PBEsol ΔSCF on r²SCAN+rVV10 geometries run on (101) face of alpha-cristobalite SiO2 carrying 4.9 hydroxyls per square nanometre as single silanols, N atom (in C4H13MoN2O; bonded to 2 C and Mo; one of 2 alike) of the adsorbed product of the step O-Mo(NMe2)3* + H2O → O-Mo(NMe2)2(OH)* + HNMe2 (earlier: Mo(NMe2)4 binds at O-H and loses NMe2 as HNMe2), coverage 0.61 × 10¹⁴ cm⁻² (remark: its lab check passed, but had no case like this; not fully relaxed in its magnetic state; the product may have lower forms) finished: BE(N 1s) relative to E_vac of the surface prior to adsorption (single-line experimental calibration) = 404.01 eV
HSE06 ΔSCF on r²SCAN+rVV10 geometries run on hydroxyl-covered m-HfO2(-111) with terminal OH at 2.3/nm², bridging OH at 2.3/nm² and H2O at 2.3/nm², N atom (bonded to 2 C, and to Hf of the surface) of intact adsorbed pyridine, coverage 0.76 × 10¹⁴ cm⁻² (remark: its lab check passed, but had no case like this) finished: BE(N 1s) relative to E_vac of the surface prior to adsorption (single-line experimental calibration) = 404.98 eV
PBEsol ΔSCF on r²SCAN+rVV10 geometries run on pristine iridium (111) substrate, N atom (in C8H24N4Ta; bonded to 2 C and Ta, and to Ir of the surface; one of 2 alike) of the adsorbed product of the step Ta(NMe2)5 → Ta(NMe2)4* + NMe2*, coverage 0.98 × 10¹⁴ cm⁻² (remark: its lab check passed, but had no case like this; the product may have lower forms) finished: BE(N 1s) relative to the Fermi edge with single-line experimental calibration = 398.45 eV
HSE06 ΔSCF on r²SCAN+rVV10 geometries run on β-Si3N4(0001) termination carrying 6.0 NH2 + 6.0 NH per nm², surface N atom (bonded to 2 H and Si, and to Ti of the adsorbate; donating an H bond to Cl, donating an H bond to N; level with the adsorbate-free surface's top heavy atom) beside the adsorbed product of the step Hf-N-H* + TiCl4 → Hf-N-TiCl3* + HCl (earlier: HfCl4 binds at N-H and loses Cl as HCl, then NH3 replaces the grafted group's Cl with NH2, releasing HCl (three times)), coverage 0.67 × 10¹⁴ cm⁻² (remark: its lab check passed, but had no case like this; the product may have lower forms) finished: BE(N 1s) relative to E_vac of the surface prior to adsorption (single-line experimental calibration) = 401.73 eV, N 1s relative binding energy (substrate line set to zero) = 1.30 eV
PBEsol ΔSCF on r²SCAN+rVV10 geometries run on Si0.5Ge0.5(100)-2×1 with 1 ML of Cl (one on every dimer atom), N atom (bonded to 3 H, and to Si of the surface; donating 2 H bonds to Cl) of intact adsorbed NH3, coverage 0.82 × 10¹⁴ cm⁻² (remark: one random arrangement of the alloy) finished: BE(N 1s) relative to E_vac of the surface prior to adsorption (single-line experimental calibration) = 405.45 eV
PBEsol ΔSCF on r²SCAN+rVV10 geometries run on clean TiN(100), N atom (in C3H10NSi; bonded to H and Si, and to Ti of the surface) of the adsorbed product of the step SiMe3(NHSiMe3) → SiMe3* + NHSiMe3*, coverage 0.86 × 10¹⁴ cm⁻² (remark: its lab check passed, but had no case like this; the program warned about the relaxation's electronic state; the product may have lower forms; the hole is probably overscreened in this small cell) finished: BE(N 1s) relative to the Fermi edge with single-line experimental calibration = 397.29 eV, N 1s relative binding energy (substrate line set to zero) = -0.14 eV
HSE06 ΔSCF on r²SCAN+rVV10 geometries run on pristine (-111) facet of m-ZrO2, N atom (bonded to 3 Si, and to Zr of the surface) of intact adsorbed trisilylamine, coverage 0.75 × 10¹⁴ cm⁻² (remark: its lab check passed, but had no case like this; at best metastable, as a reacted form is lower) finished: BE(N 1s) relative to E_vac of the surface prior to adsorption (single-line experimental calibration) = 402.46 eV
r²SCAN ΔSCF on r²SCAN+rVV10 geometries run on bare Cu(111), N atom (in C8H24N4Ta; bonded to 2 C and Ta; one of 4 alike) of the adsorbed product of the step Ta(NMe2)5 → Ta(NMe2)4* + NMe2*, coverage 1.14 per nm² (remark: its lab check passed, but had no case like this; the product may have lower forms; the hole is probably overscreened in this small cell) finished: BE(N 1s) relative to the Fermi edge with single-line experimental calibration = 399.01 eV